According to r2SCAN+SOC, Pb2Sn2SeTe3 (space group R3m) (+0.5% biaxial strain in the (0001) plane) has a cell volume per atom of 32.7 Å³ per atom.
According to DFT-PBEsol, Sn4CdS3Se2 (space group #107) has a theoretical bandgap energy of 0.00 eV.
At the r2SCAN+D3(BJ) level, AsPS3 (space group Pc) shows a harmonic average of the effective mass of holes over crystal directions of 1.609 m_0, a maximum zone-centre phonon frequency ω_max of the modelled cell of 476.5 1/cm and an As2S3–P2S3 mixing energy (P21/c endmembers as reference) of -2.680 meV per atom.
At the DFT-HSE06 level, IrSb (space group P63/mmc) (+1.2% uniaxial strain along [1-100]) shows a cell volume per atom of 19.3 Å³ per atom.